{"compound": "amorphous InGaZnO4 quenched at 270 K/ps", "system": "O atom (bonded to 3 In and 1 Ga; 2.75 Å from the defect) at an O vacancy (charge 0; the missing O was bonded to 2 In and 2 Zn; nearest metals Zn at 1.7 Å, In at 1.9 Å, In at 2.1 Å, Zn at 2.6 Å and Zn at 3.2 Å)", "method": "r²SCAN", "remark": "not checked against measurements; a learned potential made the glass; with the core hole its sign may differ", "O 1s binding energy shift in the initial-state approximation, relative to the O mean in the pristine film [eV]": 0.93, "O 1s binding energy shift in the initial-state approximation, relative to the same atom without the defect [eV]": 0.10}